DFT results

crystal	symmetry	case	method	remark	result
ZnCu₂SiSe₂S₂	C2	Li_Zn defect, growth conditions most conducive to defect formation	r2SCAN with HSE06 band edges	-	midgap formation energy -0.22 eV
Cr₀.₇₅Nb₀.₂₅	Im-3m	random solid solution	DFT-r2SCAN	-	average volume per atom 14 Å³ per atom
CaSc2TiO6	R3	Nb on Ti's site	r2SCAN with HSE06 band edges	-	zero-phonon line (ZPL) for hole capture at q = 0 4.25 eV; reorganization energy for hole capture by the q = 0 defect 0.92 eV; average phonon energy for hole capture in charge state 0 77 meV; Huang–Rhys factor (lower bound) for hole capture in the 0 charge state 11.9; classical energy barrier for hole capture by multiphonon emission at charge 0 3.02 eV; vertical emission energy for radiative hole capture by the 0 state 3.33 eV
BaLu2O4	Fd-3m	(311) surface, ending in half a plane of Lu over 2 O	DFT-r2SCAN	-	filled surface-state position with respect to the VB maximum 0.56 eV; onset of empty surface states below the bulk CB edge 1.10 eV; average surface stress (fxx + fyy)/2 (positive in tension) 0.6 N/m
PtCr₃	Pm-3n	(111) surface, terminated by a half layer of Pt over 3 Cr	DFT-r2SCAN	-	sphere-integrated magnetisation of the outermost chromium atoms 3.50 μ_B
IrF₃ (iridium trifluoride)	R-3c	self-trapped hole (STH)	DFT-r2SCAN	no self-trapped carrier was found	stabilisation energy of the self-trapped state 0.00 eV
LiBeN	P21/c	interstitial Be, in the growth that favours it most	r2SCAN with HSE06 band edges	-	midgap formation energy 1.39 eV
Al₂S₃ (aluminum sulfide)	R-3c	(0001) surface, terminated by Al over 3 S	DFT-r2SCAN	-	theoretical surface gap 2.42 eV
Mo₄Y₂O₁₅	P2₁/c	(010) surface, terminated by O over O, O, Mo, O and O, from the bulk band edges	DFT-r2SCAN	-	electron affinity 5.2 eV
Al₂MgCa₂Si₃O₁₂	P-1	(001) surface, terminated by O over O and O	DFT-r2SCAN	-	shift of the outer O atoms toward the vacuum, relative to the slab midplane -0.55 Å
Ni₂Zr	Fd-3m	neutral V_Zr defect, under zirconium-rich conditions	DFT-r2SCAN	-	E_f (unrelaxed) 2.30 eV; variation of the total magnetic moment 0.0 μ_B
AlN	-	S migration by the vacancy mechanism, wurtzite, on N's site, paired with a vacancy of N, charge +2	RPA+ on r2SCAN's orbitals	The guest and the vacancy have formal charges of one sign, so they may repel, and be kept together only by the definition; this method missed its lab check	Em in the (0 0 1) plane 4.83 eV
CrMoO4F	P4/nmm	(101) surface, ending in half a plane of Cr2O4 over Mo	r2SCAN+U	-	theoretical surface gap 1.63 eV
VAs	Cmcm	neutral As vacancy, As-rich	DFT-r2SCAN	-	E_f (unrelaxed) 3.58 eV; variation of the total magnetic moment 1.4 μ_B
In₃Se₂	Fdd2	(010) surface, terminated by a half layer of In over Se	r2SCAN+rVV10	-	shift of the outer In atoms toward the vacuum, relative to the slab midplane -0.86 Å
ordered Hf₀.₅Zr₀.₅O₂	Pc	La_Hf–Y_Zr complex, long-range-ordered alloy	DFT-r2SCAN	the host may rearrange around La_Hf(+1)	binding energy Eb (isolated defects minus complex) for (La_Hf-Y_Zr)⁰ from La_Hf¹⁺ + Y_Zr¹⁻ 0.26 eV
CdSi₀.₅Sn₀.₅P₂	I-42d	random solid solution	r2SCAN+rVV10	-	mean separation between nearest-neighbor tin and phosphorus atoms 2.50 Å; mean separation between nearest-neighbor silicon and phosphorus atoms 2.27 Å
VTi₃C₄	Cmmm	(110) surface, terminated by a half layer of Ti over 2 C	DFT-r2SCAN	-	surface energy per unit area 4.2 J m-2
Cu₂AgPS₄	I-42m	Mg_Cu defect, growth conditions most conducive to defect formation	r2SCAN with HSE06 band edges	further charges may be stable	midgap formation energy 1.19 eV
Sr₆CoC₂N₇	P2₁2₁2	(110) surface, terminated by 2 Sr over N, from the bulk band edges	DFT-HSE06	The ionisation energy lies outside the usual range, so it may be wrong	IP 3.9 eV
clinoenstatite (MgSiO3)	P21/c	(010) surface, ending in half a plane of O over MgO, from the bulk band edges	DFT-HSE06	-	electron affinity 1.8 eV
Bi₁₀O₂₄Se₃	C2	Mg_Bi defect, 4c position, (x, y, z) = (0.24, 0.5, 0.82)	DFT-HSE06	further charges may be stable	transition level (2+/1-) above Ev 1.24 eV; transition level (2+/1-) below Ec 2.67 eV
LiH2PO2	C2/m	-	r2SCAN+rVV10	-	exfoliation energy 10.3 meV/Å^2; E_exf per atom 21 meV per atom; IE (monolayer) 6.60 eV; χ (monolayer) 0.49 eV; layer thickness between outermost atomic planes 5.18 Å
NiV₂O₁₀P₂	P2₁/c	(010) surface, terminated by a half layer of O over V	r2SCAN+U	-	surface energy per unit area 1.4 J m-2
NbCaF₇	P2₁/m	(010) surface, terminated by F over F and CaNbF₃, from the bulk band edges	DFT-HSE06	-	electron affinity 4.5 eV
Bi₂MnSe₄ (manganese bismuth selenide)	C2/m	(31-2) surface, terminated by Se over Bi	r2SCAN+rVV10	-	surface energy per unit area 0.5 J m-2
Sr₀.₀₅₇Hg₀.₉₄₃Se	F-43m	random solid solution	r2SCAN+rVV10	The cell didn't keep the structure that is given, since its atoms moved up to 1.9 Å from their sites, so its values are those of a distorted form	average volume per atom 29 Å³ per atom
Al₃AgAs₂Se₂	P-4m2	neutral V_Ag defect, under silver-rich conditions	DFT-r2SCAN	-	E_f (unrelaxed) 0.84 eV
Lu2Sn2O7	Fd-3m	interstitial O	r2SCAN with HSE06 band edges	further charges may be stable	transition level (0/2-) above Ev 1.75 eV; transition level (0/2-) below Ec 2.67 eV
ordered Sr₀.₅Ca₀.₅CO₃	Pmc2₁	Li_Ca defect	DFT-HSE06	further charges may be stable	acceptor level (0/1-) above Ev 0.75 eV; acceptor level (0/1-) below Ec 6.04 eV
ordered Mg₀.₄Zn₀.₆Se₀.₂S₀.₈	I-4m2	F_S defect, 4f site at (0, 0.5, 0.64)	r2SCAN with HSE06 band edges	-	zero-phonon line (ZPL) for hole capture at q = -1 2.43 eV; reorganization energy for hole capture by the q = -1 defect 1.06 eV; average phonon energy for hole capture in charge state -1 22 meV; Huang–Rhys factor (lower bound) for hole capture in the -1 charge state 48.3; classical energy barrier for hole capture by multiphonon emission at charge -1 0.44 eV; vertical emission energy for radiative hole capture by the -1 state 1.37 eV
ordered ZrSe₁.₅S₀.₅	Pmn2₁	V_Se defect, 2a position (0, 0.75, 0.37), optimal growth conditions for forming this defect	r2SCAN+rVV10 with HSE06 band edges	further charges may be stable	charge-state +2 formation energy (EF at the VB maximum) 0.43 eV; charge-state +1 formation energy (EF at the VB maximum) 1.43 eV